Simulation summary

We ran transition-state theory on optB88-vdW//r²SCAN+rVV10 on bis(ethylcyclopentadienyl)ruthenium adsorbed on clean Ru(0001) (A = 1.01 nm², P = 10 Pa) (remark: not checked against measurements; crowded by its periodic images; the adsorbed molecule has a nearly broken bond) and found that its base-10 logarithm of the equilibrium fractional coverage of the intact adsorbate at 250 °C, without reactions is 0.0.
When tetrakis(tert-butoxo)hafnium adsorbed on a full inhibitor layer of butylphosphonic acid (bound by BuPO3H2 + OH* → PC4H10O3* + H2O; 3.3 per nm²), less one molecule per cell, on OH-terminated amorphous HfO$_{2}$ (6.7 OH nm⁻²) (A = 1.19 nm², P = 10 Pa) is calculated with transition-state theory on r²SCAN+rVV10 (remark: not checked against measurements; crowded by its periodic images; one patch of a glass that a learned potential made; with estimated vibrations), the base-10 logarithm of the equilibrium fractional coverage of the intact adsorbate at 250 °C, without reactions is -5.7.
We ran transition-state theory on optB88-vdW//r²SCAN+rVV10 on aniline adsorbed on a-Al$_{2}$O$_{3}$ (F coverage: 7.2 nm⁻²) (A = 1.11 nm², P = 10 Pa) (remark: not checked against measurements; includes a rearrangement of the surface; one patch of a glass that a learned potential made; the slab has a lower form) and found that its base-10 logarithm of the equilibrium fractional coverage of the intact adsorbate at 250 °C, without reactions is 0.0.
We ran transition-state theory on optB88-vdW//r²SCAN+rVV10 on trimethylindium adsorbed on a full inhibitor layer of aniline (bound by aniline → C6H6N* + ½ H2; 2.6 per nm²), less one molecule per cell, on bare Mo(110) (1.54 nm² cell, gas at 10 Pa) (remark: not checked against measurements; with estimated vibrations) and found that its base-10 logarithm of the equilibrium fractional coverage of the intact adsorbate at 250 °C, without reactions is 0.0.
When SiH4 adsorbed on a-Si$_{3}$N$_{4}$ slab terminated by NH$_{2}$ (4.3 nm⁻²) and NH (4.3 nm⁻²) (A = 1.16 nm², P = 10 Pa) is calculated with transition-state theory on rev-vdW-DF2//r²SCAN+rVV10 (remark: not checked against measurements; one patch of a glass that a learned potential made; the slab has a lower form), the base-10 logarithm of the equilibrium fractional coverage of the intact adsorbate at 250 °C, without reactions is -7.9.
When H2 adsorbed on a full inhibitor layer of trimethoxy(phenyl)silane (bound by SiPh(OMe)3 + H* → SiC8H11O2* + CH4O; 2.1 per nm²) on OH-terminated amorphous SiO$_{2}$ (4.1 OH nm⁻²) (A = 1.45 nm², P = 10 Pa) is calculated with transition-state theory on ωB97M-V//r²SCAN+rVV10 (remark: r2SCAN+rVV10 missed its lab check on layers' densities and losses; one patch of a glass that a learned potential made; the slab has a lower form), the base-10 logarithm of the equilibrium fractional coverage of the intact adsorbate at 250 °C, without reactions is -7.1.
We ran transition-state theory on r²SCAN+rVV10 on Mo(CO)6 adsorbed on a full inhibitor layer of (dimethylamino)trimethylsilane (bound by SiMe3(NMe2) → SiC5H14N* + ½ H2; 2.0 per nm²) on clean W(110) (A = 1.48 nm², P = 10 Pa) (remark: not checked against measurements; it binds more strongly between the inhibitors; with estimated vibrations) and found that its base-10 logarithm of the equilibrium fractional coverage of the intact adsorbate at 250 °C, without reactions is -8.8.
When AsH3 adsorbed on dimerized Si(100)-(2×1) surface saturated with one Cl atom per dimer atom (A = 1.18 nm², P = 10 Pa) is calculated with transition-state theory on HSE06-D3(BJ)//r²SCAN+rVV10 (remark: not checked against measurements), the base-10 logarithm of the equilibrium fractional coverage of the intact adsorbate at 250 °C, without reactions is -8.5.
We ran transition-state theory on HSE06-D3(BJ)//r²SCAN+rVV10 on tricarbonyl(trimethylenemethane)ruthenium adsorbed on a full inhibitor layer of (dimethylamino)trimethylsilane (bound by SiMe3(NMe2) + H* → SiC3H9* + C2H7N; 2.8 per nm²) on model native oxide of Cu: Cu$_{2}$O(100), bridging OH coverage 5.6 per nm² (A = 1.43 nm², P = 10 Pa) (remark: not checked against measurements; with estimated vibrations) and found that its base-10 logarithm of the equilibrium fractional coverage of the intact adsorbate at 250 °C, without reactions is -10.9.
We ran transition-state theory on rev-vdW-DF2//r²SCAN+rVV10 on butyltrihydroxysilane adsorbed on clean Cu(111) (A = 0.88 nm², P = 10 Pa) (remark: this method missed its lab check on desorption; crowded by its periodic images) and found that its base-10 logarithm of the equilibrium fractional coverage of the intact adsorbate at 250 °C, without reactions is -6.4.
We ran transition-state theory on r²SCAN+rVV10 on tetrakis(dimethylamido)molybdenum adsorbed on clean (100) surface of TiN (A = 1.16 nm², P = 10 Pa) (remark: not checked against measurements; crowded by its periodic images) and found that its base-10 logarithm of the equilibrium fractional coverage of the intact adsorbate at 250 °C, without reactions is 0.0.
We ran transition-state theory on rev-vdW-DF2//r²SCAN+rVV10 on tetrakis(dimethylamido)hafnium adsorbed on a full inhibitor layer of pyridine (bound by pyridine + H* → C5H6N*; 1.4 per nm²) on amorphous TiO2 with 4.1 OH per nm² (1.46 nm² cell, gas at 10 Pa) (remark: not checked against measurements; one patch of a glass that a learned potential made; the reference layer relaxed to a lower form; with estimated vibrations) and found that its base-10 logarithm of the equilibrium fractional coverage of the intact adsorbate at 250 °C, without reactions is -5.7.
We ran transition-state theory on optB88-vdW//r²SCAN+rVV10 on MoO2Cl2 adsorbed on a full inhibitor layer of acetic acid (bound by AcOH → C2H3O2* + H*; 3.2 per nm²) on clean (001) surface of C54-TiSi$_{2}$ (A = 1.57 nm², P = 10 Pa) (remark: not checked against measurements; the slab has a lower form; with estimated vibrations) and found that its base-10 logarithm of the equilibrium fractional coverage of the intact adsorbate at 400 °C, without reactions is -1.9.